First-principles data

| Compound | Symmetry | System | Functional | Remark | Result |
|---|---|---|---|---|---|
| H2 O6 Sb2 Ti1 | P$\bar{3}$m1, No. 164 | cell parameters taken from H$_2$Sb$_2$ZrO$_6$ | PBE+D3(BJ) | doubtful | hole mass (harmonic mean over directions) 2.576 m_e |
| Al1 Ta1 | P$\bar{6}$m2, No. 187 | - | optB86b-vdW | - | lowest optical phonon at the zone centre (negative if imaginary) 169.7 cm⁻¹ |
| ordered InAs$_{0.5}$Sb$_{0.5}$ | C222, No. 21 | -0.5% strain applied along the [100] axis | LDA | - | density of states within about 0.2 eV of the Fermi level 0.390 states/eV per atom; energy relative to the unstrained cell 0.119 meV/atom; uniaxial stress, positive in tension -0.334 GPa |
| Al1 B1 N2 | P$\bar{4}$m2, No. 115 | - | MACE-MPA-0 (machine-learned potential) | - | volume 8.1 Å³/atom |
| WMoS2Se2 | - | sheet, +3.2% uniaxial strain along a shortest lattice vector, other dimensions held | r2SCAN | - | lowest optical phonon at the zone centre (negative if imaginary) 115.3 cm⁻¹ |
| Al3 Pt2 | P$\bar{3}$m1, No. 164 | - | WC | - | computed band gap 0.00 eV |
| Fe1 Se1 | - | 2D sheet, both in-plane lattice constants changed by +1.5% | PBE | doubtful | work function 4.45 eV |
| Cd5 Hg5 S2 Se8 | Cm, No. 8 | - | PET-MAD-S 1.6 (machine-learned potential) | - | lowest optical phonon at the zone centre (negative if imaginary) 16.49 cm⁻¹ |